DFT results

| crystal | method | result |
|---|---|---|
| Cu₂CdGeTe₄(001) grown on ZnAl₂Te₄(100) | r2SCAN+rVV10 | interface separation energy 0.298 J/m^2; d_min (film–substrate) 2.61 Å; potential step due to the interface dipole 0.456 eV |
| P63/mmc Zn(0001) on I4/mmm Y2BiO2(001), fit 3 | r2SCAN+rVV10 | interface separation energy 2.12 J/m^2; d_min (film–substrate) 2.95 Å; contact potential difference Φ(Zn) − Φ(Y₂BiO₂) 0.267 eV |